Simulation summary

## Ca3Ga2Sb4 (Pnnm, no. 58)
r2SCAN+rVV10 results
shortest Ga–Sb bond length: 2.66 angstrom
shortest Ca–Sb bond length: 3.07 angstrom

## VMo (Pm-3m, no. 221)
DFT-r2SCAN results
shortest V–Mo bond length: 2.65 angstrom

## PuHfH4 (P4/mmm, no. 123)
DFT-r2SCAN results
shortest Hf–H bond length: 2.05 angstrom
shortest Pu–H bond length: 2.30 angstrom

## V6CoGe (Pm-3, no. 200)
DFT-r2SCAN results
nearest-neighbour spacing d(V–V): 2.28 angstrom
shortest V–Co bond length: 2.60 angstrom
shortest V–Ge bond length: 2.63 angstrom

## MgSe2O6F2 (P-3, no. 147)
r2SCAN+rVV10 results
shortest Se–O bond length: 1.61 angstrom
shortest Se–F bond length: 1.71 angstrom
shortest Mg–O bond length: 2.06 angstrom

## RbSr2IO6 (R-3, no. 148)
DFT-r2SCAN results
shortest I–O bond length: 1.89 angstrom
shortest Sr–O bond length: 2.48 angstrom
shortest Rb–O bond length: 2.75 angstrom

## Y2Pt4P3 (I-4m2)
DFT-r2SCAN results
shortest Pt–P bond length: 2.29 angstrom
shortest Y–P bond length: 3.07 angstrom

## Sr3Ag4Sn7 (C2/m, no. 12)
DFT-r2SCAN results
shortest Ag–Sn bond length: 2.74 angstrom
nearest-neighbour spacing d(Sn–Sn): 2.88 angstrom
shortest Sr–Sn bond length: 3.42 angstrom
shortest Sr–Ag bond length: 3.43 angstrom

## Cs3Th2PuSe6 (C2/m, no. 12)
r2SCAN+rVV10 results
shortest Th–Se bond length: 2.95 angstrom
shortest Pu–Se bond length: 3.00 angstrom
shortest Cs–Se bond length: 3.55 angstrom

## Au5InGe (P4/mmm, no. 123)
DFT-r2SCAN results
shortest Au–Ge bond length: 2.65 angstrom
nearest-neighbour spacing d(Au–Au): 2.93 angstrom
shortest Au–In bond length: 2.93 angstrom

## Na2ErWO4(PO4) (Ibca, no. 73)
DFT-r2SCAN results
shortest P–O bond length: 1.53 angstrom
shortest W–O bond length: 1.77 angstrom
shortest Er–O bond length: 2.24 angstrom
shortest Na–O bond length: 2.27 angstrom

## Na6CuF8 (I4/mmm, no. 139)
r2SCAN+U results
shortest Cu–F bond length: 1.91 angstrom
shortest Na–F bond length: 2.27 angstrom